{"compound": "Al2B3GaN6", "space_group": "P31m", "method": "AM05", "remark": "doubtful: it includes the strain energy of another functional's geometry", "energy of mixing from AlBN2 and GaBN2 in the P3m1 structure [meV/atom]": -1.106}